ScFeAl2 [P4/mmm, #123] by r²SCAN+rVV10 → volume 15.8 Å³ per atom
Y4Rh3Au [P4/mmm, #123] by vdW-DF2 → density of states within about 0.4 eV of the Fermi level 0.574 states/eV per atom
Cd5SSe4 [I-4], neutral Se interstitial, 30-atom cell by HSE06 → calculated widest gap near the Fermi level 1.355 eV, calculated gap between filled and empty levels 1.355 eV
Mg5Zn [P4/mmm, #123], (110)-oriented surface, 6.7 Å film by r2SCAN → surface energy 0.80 J/m²